First-principles data

Formula & Symmetry & Functional & ρ [g cm⁻³] & Signed distance to the hull of all other phases (positive above) [meV per atom] & Cohesive energy E_c [eV per atom] \\
\hline
orthorhombic (NO2)ClF6 & Cmmm, no. 65 & r2SCAN+rVV10 & 2.69 & 44 & 2.31 \\